First-principles data

We ran r2SCAN+rVV10 on the C12H10Cl3N2Sb(001) surface in P-1 (Cl termination above 5 H) and found that its outer atoms move out from slab middle (Cl) is -0.19 Å.
When the Cl17PW6(100) surface in C2 (Cl termination above 3 Cl) is calculated with r2SCAN+U+rVV10, the outer atoms move out from slab middle (Cl) is -0.01 Å.
When the FeO(111) surface in C2/c (O termination above 2 Fe) is calculated with r2SCAN+U, the outer atoms move out from slab middle (O) is 0.00 Å.
When the (010) surface of Y3AsO6 in Cmc21 (ending in As over 2 O, O and 2 Y) is calculated with r2SCAN, the outer atoms move out from slab middle (As) is -0.22 Å.
When the BaMg4Zn(001) surface in Pmma (Ba termination above 2 Mg) is calculated with r2SCAN, the outer atoms move out from slab middle (Ba) is -0.04 Å.
When the CIr2Sr3(111) surface in C2/c (Sr termination above Sr and Sr) is calculated with r2SCAN, the outer atoms move out from slab middle (Sr) is -0.07 Å.
We ran r2SCAN+rVV10 on the (001) surface of C7H8CuIN2O in P-1 (ending in H over H (out of CH), half a plane of C, C (out of CH), 2 H, C and H) and found that its outer atoms move out from slab middle (H) is -0.04 Å.
When the (101) surface of ErCoSi in Pnma (ending in Er over ErSi) is calculated with r2SCAN, the outer atoms move out from slab middle (Er) is -0.07 Å.
When the (100) surface of Ta2PtSe7 in C2/m (ending in Se over Se and Se) is calculated with r2SCAN+rVV10, the outer atoms move out from slab middle (Se) is -0.02 Å.
We ran r2SCAN+U on the Cl6LiRb2V(100) surface in C2/m (Rb termination above Cl) and found that its outer atoms move out from slab middle (Rb) is -0.38 Å.
We ran r2SCAN on the Ag2Si2Sm(101) surface in I4/mmm (half a layer of Sm termination above Ag) and found that its outer atoms move out from slab middle (Sm) is -0.37 Å.
When the K2NiO2(001) surface in I4/mmm (K termination above O) is calculated with r2SCAN+U, the outer atoms move out from slab middle (K) is 0.00 Å.